Cr-Pt-Ni compound CrPt₄Ni₃ (I4/mmm); HSE; calculated energy band gap 0.00 eV